Calculated properties

crystal  space group  method  net moment [μB/atom]
BaIn2P2  P21/m  r2SCAN+rVV10  0.00